DFT results

Task: estimate the rev-vdW-DF2//r2SCAN+rVV10 result for the reaction O-H* + Al(OiPr)3 → O-Al(OiPr)2* + iPrOH (first ligand exchange) on hydroxylated α-cristobalite SiO2(101) (single silanols, 4.9 OH/nm²) (1.63 nm² supercell) (remark: r2SCAN+rVV10 missed its lab check on barriers).
Answer: activation barrier (from the adsorbed state) 0.15 eV, transition-state energy (relative to the separated reactants) -1.87 eV, reverse barrier (from the adsorbed products) 0.63 eV and overall barrier (largest rise from any state to a later one, desorption included) 0.95 eV

Q: What does DD-r2SCAN give for an interstitial Ru atom in 4H-CSi (spin-polarized, total moment 1 μB at charge state +1 and 0 μB at charge state 0, not the lowest-energy structure but a metastable one at charge state 0) (remark: one charge is never the lowest (negative U); a lower electronic state was found; such values missed their lab check)?
A: The emission width at 0 K (hole capture at charge 0) is 0.37 eV.